DFT results

According to HISS, B2 Co1 Mo2 (Immm, no. 71) (-0.5% biaxial strain parallel to (001)) has a mean atomic volume of 9.8 Å^3/atom.

At the HISS level, Co2 Pd1 Pt5 (I4/mmm, no. 139) (+1.2% uniaxial strain parallel to [001]) shows a density of states within about 0.2 eV of the Fermi energy of 0.432 states/eV per atom, a spin polarisation in the vicinity of the Fermi level of -24.44 %, a largest on-site spin moment of 2.582 μ_B and a uniaxial tensile stress (negative in compression) of 1.954 GPa.

At the PET-OMat-S (machine-learned potential) level, ScRhAu2 (I4/mmm) shows an elastic stiffness c44 of 78.22 GPa, a Hill-averaged Poisson ratio of 0.322, a polycrystalline longitudinal sound velocity of 4.192 km/s, an aggregate shear-wave velocity V_S of 2.150 km/s and a Debye characteristic temperature from elastic data of 278.8 K.

According to SevenNet-0 (machine-learned potential), Cd1 Ni4 Yb1 (F-43m, no. 216) has a mean atomic volume of 14.0 Å^3/atom.

According to r2SCAN, Cu1 Ga1 O1 S1 (R-3m, no. 166) has a calculated band gap of 0.00 eV.

At the PBEsol level, Cd4 S1 Se2 Te1 (Cmmm, no. 65) (remark: without LO-TO splitting) shows a highest phonon wavenumber at q = 0 (without LO–TO splitting) of 195 cm-1.

At the PBEsol level, Br6 Ca1 Na2 Pb1 (R3, no. 146) (remark: without LO-TO splitting) shows a highest phonon wavenumber at q = 0 (without LO–TO splitting) of 185 cm-1.

At the HSE06 level, Ga1 Rh1 Ru1 Zr1 (F-43m, no. 216) shows a density of states within about 0.2 eV of the Fermi energy of 0.039 states/eV per atom, a shear modulus (VRH average) of 113.0 GPa, a Hill Young's modulus E_H of 287.8 GPa, an elastic stiffness c11 of 361.7 GPa, an elastic stiffness c12 of 137.3 GPa and an elastic stiffness c44 of 113.5 GPa.

At the LDA level, LiCu2VSe3S (Cm) (remark: doubtful) shows a m_e* of 1.57 m_e.

At the PBEsol level, Nb1 Ni1 Ti2 (P4/mmm, no. 123) shows a density of states within about 0.2 eV of the Fermi energy of 1.012 states/eV per atom, a mean Fermi velocity ⟨v_F⟩ of 3.181 10⁵ m/s, an isotropically averaged Drude plasma energy of 5.119 eV, a Drude plasma frequency for light polarized in the basal plane of 5.644 eV, an unscreened plasma frequency along c of 3.861 eV and a directionally averaged resistivity–mean free path product of 7.915 10⁻¹⁶ Ω m².

At the HSE06 level, caesium platinide (Fm-3m, no. 225) shows a calculated density of 5.472 g/cm^3, an average nearest-neighbor distance of 3.568 angstrom, an a-axis lattice constant of 8.240 angstrom and an avg. NN distance at the Cs site (4 neighbors) of 3.568 angstrom.

According to LDA, Ga1 Ge2 In2 Sc1 Te6 (C2, no. 5) (remark: doubtful: it includes the strain energy of another functional's geometry) has an enthalpy of formation of -0.35 eV atom⁻¹.

According to HSEsol, As1 Ga1 In2 N2 (P3m1, no. 156) has a minimum optical phonon frequency ω_min at the Γ point (imaginary modes negative) of 60.17 cm-1.

According to HSE06, dibarium germanate (I4/mmm, no. 139) has a calculated band gap of 4.21 eV.

At the r²SCAN+rVV10 level, Fe1 Nb2 Pt1 Sn2 (I-42d, no. 122) shows an enthalpy of formation of -0.38 eV atom⁻¹.

At the MACE-MPA-0 (machine-learned potential) level, CaYCu4 (F-43m) shows a polycrystalline longitudinal sound velocity of 4.131 km/s, an aggregate shear-wave velocity V_S of 2.030 km/s and a Debye characteristic temperature from elastic data of 261.5 K.

According to HSE06, Ag3 Al1 (Pmm2, no. 25) (cell parameters taken from Ag3In) has a calculated band gap of 0.00 eV.

At the PBEsol level, Al5 N2 P3 (R3m, no. 160) (uniaxial ε_[11-20] = -2.4%, ε_⊥ = 0) (remark: without LO-TO splitting) shows a highest phonon wavenumber at q = 0 (without LO–TO splitting) of 700 cm-1.

At the revTPSS level, Al2 Mg6 Sr1 (P4/mmm, no. 123) shows an enthalpy of formation of -0.05 eV atom⁻¹.

At the optB86b-vdW level, Mg1 Pd2 Zr1 (P63/mmc, no. 194) shows a calculated band gap of 0.00 eV.

According to HSE06, Be3 Fe1 (P4/mmm, no. 123) (+0.8% uniaxial strain parallel to [110]) (remark: not the ground state; doubtful: it relaxed to a cell whose proportions differ from the given one's by over 8%) has a density of states within about 0.4 eV of the Fermi energy of 0.230 states/eV per atom, an ω_max(Γ) of the simulation cell of 587.2 cm-1, a largest on-site spin moment of 2.402 μ_B, an energy difference ΔE with respect to the unstrained lattice of 0.395 meV atom⁻¹ and a uniaxial tensile stress (negative in compression) of 1.432 GPa.

At the DD-RSH-CAM level, CsK2RbAu2P2 (Pm) shows a calculated band gap of 1.94 eV.

At the PBEsol level, Ba3 O6 Pd2 Ra1 (C2, no. 5) shows a calculated band gap of 0.00 eV.

According to HSE06, PbSeS (Pmn21) has an ω_max(Γ) of the simulation cell of 398.7 cm-1.

At the r2SCAN level, Si7 Sn1 (Cmm2, no. 35) shows a mean atomic volume of 22.9 Å^3/atom.

According to PET-OMat-S (machine-learned potential), Bi1 Ga1 In1 N1 (Pmn21, no. 31) has a bulk modulus of 57 GPa.

According to PBEsol, Fe2 In1 Nb1 (Fm-3m, no. 225) has an elastic stiffness c44 of 109.6 GPa, a Hill-averaged Poisson ratio of 0.289, a polycrystalline longitudinal sound velocity of 6.066 km/s, an aggregate shear-wave velocity V_S of 3.303 km/s and a Debye characteristic temperature from elastic data of 456.7 K.

At the r2SCAN level, potassium sulfhydrate (P21/m, no. 11) shows a shortest bond length from H to its first coordination sphere of 1.345 angstrom and a maximum first-shell H–neighbour separation r_max of 1.345 angstrom.

According to PBEsol, I6 Sn1 Tl1 Y1 (P312, no. 149) has a mean atomic volume of 43.4 Å^3/atom.

According to SevenNet-0 (machine-learned potential), AlB2-type ScZn2 has a Debye characteristic temperature from elastic data of 273.3 K.

At the LMBJ level, Bi1 Ga1 O6 Zn2 (R3, no. 146) shows a m_e* of 0.35 m_e.

At the PBEsol level, NaO2Cl (C2/c) shows a calculated band gap of 2.38 eV.